First-principles data

| crystal | space group | theory | remark | total magnetic moment per atom [Bohr magnetons per atom] |
|---|---|---|---|---|
| ordered Sr0.5Ca0.5RuOsAs2 | C222, orthorhombic | r2SCAN meta-GGA | - | 0.00 |
| zircon-type CrNdO4 | - | r2SCAN+U | 4f moments left out | 0.00 |